PET-MAD-S 1.6 (machine-learned potential) run on ordered Mg₀.₇₅Cd₀.₂₅Se in P4̄3m finished: energy of mixing ΔE_mix (reference states: MgSe and CdSe, both in space group F4̄3m) = 0.516 meV per atom